When an extra Ir atom in amorphous Al2SiO5 (charge 0, mean over cells) is calculated with HSE06 on r2SCAN geometries (remark: not checked against measurements; a learned potential made the glass), the E$_{m}$ (10 Å, from lowest-energy site) is 2.18 eV.